Calculated properties

1. ScZrAg6 [No. 12]: r2SCAN mean Bader charge (Sc) 1.62 e, mean Bader charge (Zr) 1.62 e, mean Bader charge (Ag) -0.54 e
2. Sc12Cr5C15 [No. 189]: r2SCAN mean Bader charge (Sc) 1.71 e, mean Bader charge (Cr) 0.58 e, mean Bader charge (C) -1.56 e
3. VRu6Ga5 [Immm]: r2SCAN mean Bader charge (V) 1.25 e, mean Bader charge (Ru) -0.63 e, mean Bader charge (Ga) 0.51 e
4. LiCr2P3O10 [P21/m]: r2SCAN+U mean Bader charge (Li) 0.92 e, mean Bader charge (Cr) 1.57 e, mean Bader charge (P) 3.88 e, mean Bader charge (O) -1.57 e
5. Au2ZrTe3 [No. 12]: r2SCAN+rVV10 mean Bader charge (Au) -0.36 e, mean Bader charge (Zr) 1.77 e, mean Bader charge (Te) -0.35 e
6. La5Ge2Bi [No. 140]: r2SCAN mean Bader charge (La) 1.11 e, mean Bader charge (Ge) -1.86 e, mean Bader charge (Bi) -1.82 e
7. NaIrIn5 [No. 123]: r2SCAN mean Bader charge (Na) 0.81 e, mean Bader charge (Ir) -1.35 e, mean Bader charge (In) 0.11 e
8. BaSn3I8 [No. 166]: r2SCAN+rVV10 mean Bader charge (Ba) 1.48 e, mean Bader charge (Sn) 0.97 e, mean Bader charge (I) -0.55 e
9. BaLaMn2O5 [No. 123]: r2SCAN+U mean Bader charge (Ba) 1.57 e, mean Bader charge (La) 2.11 e, mean Bader charge (Mn) 1.57 e, mean Bader charge (O) -1.36 e
10. Ca4NS [No. 10]: r2SCAN+rVV10 mean Bader charge (Ca) 1.20 e, mean Bader charge (N) -2.09 e, mean Bader charge (S) -1.62 e
11. Y4Ga2Sn5 [No. 10]: r2SCAN mean Bader charge (Y) 1.58 e, mean Bader charge (Ga) -0.96 e, mean Bader charge (Sn) -0.88 e
12. C18H14N2 [Pc]: r2SCAN+rVV10 mean Bader charge (C) 0.08 e, mean Bader charge (H) 0.09 e, mean Bader charge (N) -1.33 e
13. Ta2Fe6B [I4/mmm]: r2SCAN mean Bader charge (Ta) 1.07 e, mean Bader charge (Fe) -0.24 e, mean Bader charge (B) -0.73 e
14. PdAgZn2 [No. 123]: r2SCAN mean Bader charge (Pd) -0.54 e, mean Bader charge (Ag) -0.26 e, mean Bader charge (Zn) 0.40 e
15. TiPt3 [No. 59]: r2SCAN mean Bader charge (Ti) 1.68 e, mean Bader charge (Pt) -0.56 e
16. Hf2TiNi3PdAs4 [No. 6]: r2SCAN mean Bader charge (Hf) 1.68 e, mean Bader charge (Ti) 1.43 e, mean Bader charge (Ni) -0.18 e, mean Bader charge (Pd) -0.50 e, mean Bader charge (As) -0.94 e
17. BaAl4Te7 [No. 7]: r2SCAN+rVV10 mean Bader charge (Ba) 1.51 e, mean Bader charge (Al) 1.98 e, mean Bader charge (Te) -1.35 e
18. Ba6SnTe3I2 [C2/m]: r2SCAN+rVV10 mean Bader charge (Ba) 1.35 e, mean Bader charge (Sn) -2.11 e, mean Bader charge (Te) -1.43 e, mean Bader charge (I) -0.85 e
19. KCaMnCl6 [No. 15]: r2SCAN+U+rVV10 mean Bader charge (K) 0.87 e, mean Bader charge (Ca) 1.60 e, mean Bader charge (Mn) 1.63 e, mean Bader charge (Cl) -0.68 e
20. Sc7Au2S2 [No. 44]: r2SCAN mean Bader charge (Sc) 1.36 e, mean Bader charge (Au) -2.93 e, mean Bader charge (S) -1.76 e
21. Y2GaTe [No. 63]: r2SCAN+rVV10 mean Bader charge (Y) 1.57 e, mean Bader charge (Ga) -1.64 e, mean Bader charge (Te) -1.50 e
22. Pb3SnCl8 [No. 5]: r2SCAN+rVV10 mean Bader charge (Pb) 1.36 e, mean Bader charge (Sn) 1.31 e, mean Bader charge (Cl) -0.67 e
23. HfTiS6 [Pm]: r2SCAN+rVV10 mean Bader charge (Hf) 2.17 e, mean Bader charge (Ti) 1.80 e, mean Bader charge (S) -0.66 e
24. MgZr2TiC [No. 123]: r2SCAN mean Bader charge (Mg) 1.39 e, mean Bader charge (Zr) 0.42 e, mean Bader charge (Ti) 0.59 e, mean Bader charge (C) -2.80 e